DFT results

EuLa$_{2}$Ga$_{3}$ in P4/mmm, tetragonal; PET-OMat-S (machine-learned potential); Voigt–Reuss–Hill shear modulus 22.49 GPa; Young's modulus (Voigt–Reuss–Hill average) 57.88 GPa; single-crystal elastic constant C11 59.61 GPa; single-crystal elastic constant C12 35.94 GPa; single-crystal elastic constant C13 39.38 GPa; single-crystal elastic constant C33 58.48 GPa
CoNi$_{7}$ in Fm$\bar{3}$m, cubic; HSE06 (remark: doubtful); Voigt–Reuss–Hill shear modulus 88.52 GPa; Young's modulus (Voigt–Reuss–Hill average) 215.9 GPa; single-crystal elastic constant C11 161.3 GPa; single-crystal elastic constant C12 112.0 GPa; single-crystal elastic constant C44 192.5 GPa; isotropic Poisson ratio (VRH) 0.220
AuAgSn in P4/nmm, tetragonal; PET-OMAD-S (machine-learned potential); Voigt–Reuss–Hill shear modulus 10.29 GPa; Young's modulus (Voigt–Reuss–Hill average) 29.72 GPa; single-crystal elastic constant C11 95.97 GPa; single-crystal elastic constant C12 95.21 GPa; single-crystal elastic constant C13 74.63 GPa; single-crystal elastic constant C33 120.9 GPa
TiTaHfAl$_{5}$ in P4/mmm, tetragonal; PET-OMat-S (machine-learned potential); Voigt–Reuss–Hill shear modulus 63.29 GPa; Young's modulus (Voigt–Reuss–Hill average) 160.2 GPa; single-crystal elastic constant C11 169.6 GPa; single-crystal elastic constant C12 97.28 GPa; single-crystal elastic constant C13 81.06 GPa; single-crystal elastic constant C33 169.5 GPa